[r2SCAN+U+rVV10] Na2FeCl4 (Pbam): E_f = -1.71 eV atom⁻¹
[PBEsol] SSbSc2 (R-3m): K0 = 88 GPa
[r2SCAN] Ho5Tl4(30-32) slab (P63/mcm): work function Φ = 3.40 eV
[r2SCAN+rVV10] CdGaAsS (R3m): mean atomic volume = 23.6 Å3/atom
[r2SCAN] AlHfZn2(111) slab (P4/mmm): specific surface energy = 1.89 J/m2
[PBEsol] Ta8W (I4/mmm): crystallographic density Dx = 17.31 g/cm3, decomposition energy (negative if stable) = 5 meV per atom, total DOS at the Fermi energy = 1.13 per eV per atom
[HSE06] CaSb2Te4 (R-3m): E_f = -0.57 eV atom⁻¹
[r2SCAN+rVV10] EuLaN2 (R-3m): largest atomic magnetic moment = 6.26 μ_B, saturation magnetic polarisation Js = 1.01 T, modulus of the electron spin polarization P(EF) = 100 %, FM stabilisation energy against the most favourable competing order = 13 meV per magnetic atom
[r2SCAN] AcIr2 (Fd-3m): Wulff shape elongation = 1, flatness of the equilibrium crystal habit = 1, ⟨γ⟩_Wulff = 1.487 J/m2, formation energy of a 5-nanometer particle = -0.389 eV atom⁻¹, Wadell sphericity of the Wulff polyhedron = 0.98
[r2SCAN+rVV10] GeTe4U (Cmc21): E_exf per unit area = 26.32 meV Å⁻²
[the study of adsorption in HSE06+D4 (starting from r2SCAN's structures)] Cu2RhZr(112) slab (I4/mmm): H adsorption energy (HSE06+D4) = -0.83 eV
[r2SCAN] Ir4Sc5Si10(100) slab (P4/mbm): work function Φ = 4.20 eV
[r2SCAN] Rh2SbSr2 (C2/c): crystallographic density Dx = 6.88 g/cm3, decomposition energy (negative if stable) = 43 meV per atom, cohesive energy of the solid = 4.09 eV atom⁻¹, total DOS at the Fermi energy = 0.20 per eV per atom
[the study of a defect (r2SCAN, against HSE06's band edges, with one trapped carrier's self-interaction removed)] Y2MoO6 (C2/c), interstitial Zn: energy of formation of the defect with the Fermi energy at the gap centre, in the growth limit that favours it = 0.58 eV, energy to form the interstitial from its elemental reservoir at a mid-gap Fermi level = -0.04 eV
[the study of a defect (r2SCAN+rVV10, against HSE06's band edges)] AsMgPSn (I212121), Al-for-Sn substitution: energy of formation of the defect with the Fermi energy at the gap centre, in the growth limit that favours it = 0.66 eV
[r2SCAN+rVV10] CsI2In (P21/c), neutral I vacancy, I-rich: energy of formation = 2.66 eV
[r2SCAN] FeGeSi30 (P1), neutral Fe vacancy, Fe-rich: energy of formation = 1.42 eV
[r2SCAN0] F48NaSn8Sr7 (Fm-3m) (remark: the magnetic order is undecided): magnetic moment = 0.02 μ_B/atom
[r2SCAN] U2NiC3 (Pnma), (001) surface: work function Φ = 2.44 eV
[r2SCAN] Sc2Pt3Si5 (Ibam), (101) surface (remark: on (101), C next to Pt and Sc, H to Pt): r2SCAN dissociative adsorption energy of CH4 (adjacent fragments) = 0.64 eV
[HSE06] Al2CS (P-3m1): mean atomic volume = 16.6 Å3/atom
[r2SCAN] LiIr4Al3 (I4/mmm): mean atomic volume = 13.0 Å3/atom
[the study of adsorption in BEEF-vdW (on RPBE's structures)] TiW7(100) slab (P4/mmm): BEEF-vdW ensemble uncertainty in the H adsorption energy = 0.05 eV
[r2SCAN+U (on a learned potential's structures, which DFT didn't relax again where its forces were small, with any size correction from that potential's own relaxations)] NiTeO3 (Pnma), ion: O, by: vacancy, directions: 3 (remark: here with no correction for the supercell's size): Em (O vacancy, 3D) = 1.48 eV
[G0W0 with spin-orbit coupling] CuAu-ordered Ga0.5Al0.5As (P-4m2): calculated electronic band gap = 2.03 eV
[r2SCAN] Fe7N2Pt (Fm-3m): crystallographic density Dx = 9.14 g/cm3, decomposition energy (negative if stable) = 11 meV per atom, cohesive energy of the solid = 4.94 eV atom⁻¹, total DOS at the Fermi energy = 0.38 per eV per atom
[r2SCAN] Cr3S4-type FeTi2S4 (C2/m), (100) surface (remark: on (100), next to Fe and S): dissociative adsorption barrier of gas-phase H2 (r2SCAN) = 1.013 eV, r²SCAN barrier height ΔE‡ for dissociating adsorbed H2 = 1.46 eV, energy of the H2 dissociation transition state with the r2SCAN functional = 1.01 eV, r2SCAN dissociative adsorption energy of H2 (adjacent fragments) = 0.73 eV
[HSE06] AlCu2InS4 (I-4): calculated electronic band gap = 2.11 eV
[r2SCAN+rVV10] Ba3HfO15Ta4 (P4/mbm): crystallographic density Dx = 8.08 g/cm3, decomposition energy (negative if stable) = 17 meV per atom, cohesive energy of the solid = 7.29 eV atom⁻¹
[r2SCAN] silver niobate (AgNbO3) (Cmcm): crystallographic density Dx = 6.82 g/cm3, decomposition energy (negative if stable) = 25 meV per atom, cohesive energy of the solid = 5.63 eV atom⁻¹ [lab value: AgNbO3 (perovskite type): density 6.782 g/cm³ (X-ray cell volume)]
[r2SCAN] FeMg2Nb2O8 (C2/c): crystallographic density Dx = 4.82 g/cm3, decomposition energy (negative if stable) = 46 meV per atom, cohesive energy of the solid = 6.07 eV atom⁻¹
[r2SCAN+rVV10] AsInTe3 (P21/c): shear modulus G = 7 GPa, modulus of elasticity = 20 GPa